DFT (r2SCAN) run on Sn3RuLa (I4mm, no. 107) finished: unit-cell parameter a = 4.766 Å, unit-cell edge length c = 11.08 Å, density = 7.869 g/cm3, mean nearest-neighbour distance = 2.729 Å, shortest interatomic distance = 2.513 Å
DFT (r2SCAN) run on GaNiY (Pnma, no. 62) finished: unit-cell parameter a = 6.913 Å, lattice parameter b = 4.294 Å, unit-cell edge length c = 7.205 Å
DFT (r2SCAN) run on Al3ZnY4 (P4/mmm, no. 123), Hf on the Y site (Hf(Y)) (next to 4 Al and 4 Zn), doped with 12.5% hafnium finished: unit-cell parameter a = 3.518 Å, unit-cell edge length c = 14.54 Å, average nearest-neighbor distance at the 8-coordinate dopant site = 2.971 Å, change in cell volume per atom = -3.112 %
hybrid DFT (HSE06) run on Pt5Ti5Ge3Si2 (R3m, no. 160), Hf on the Ti site (Hf(Ti)) (site 5 of 5), doped with 6.67% hafnium finished: unit-cell parameter a = 4.179 Å, unit-cell edge length c = 51.23 Å, average nearest-neighbor distance at the 4-coordinate dopant site = 2.637 Å, change in cell volume per atom = 0.747 %
DFT (r2SCAN) run on B2 YIn (Pm-3m), Hf substituting for Y, 1 in 16 finished: unit-cell parameter a = 3.738 Å, average nearest-neighbor distance at the 8-coordinate dopant site = 3.172 Å, change in cell volume per atom = -1.296 %
DFT (r2SCAN) run on Ge5Si (P31m, no. 157) finished: unit-cell parameter a = 6.869 Å, unit-cell edge length c = 6.543 Å
DFT (r2SCAN) run on MnAl (Pm-3m), Zn substituting for Al, 1 in 16 finished: unit-cell parameter a = 3.031 Å, average nearest-neighbor distance at the 8-coordinate dopant site = 2.627 Å, change in cell volume per atom = 0.026 %
DFT (r2SCAN) run on Ca2AgO6At (R3), Se substituting for At, 1 in 4 finished: unit-cell parameter a = 5.729 Å, unit-cell edge length c = 14.51 Å, average nearest-neighbor distance at the 6-coordinate dopant site = 1.825 Å, change in cell volume per atom = -4.095 %